[DFT-PBEsol] MoSe3 (space group P6322): volume = 22 Å³ per atom
[LAK] NaHgPbSb (space group F-43m): formation energy = -0.2 eV per atom
[WC] tetragonal Ti4CoHg (space group P4/mmm, no. 123): magnetic moment = 0.0 μB per atom
[DFT-r2SCAN] orthorhombic Hg3MgS2Se2 (space group Cmm2, no. 35): theoretical band gap = 0.5 eV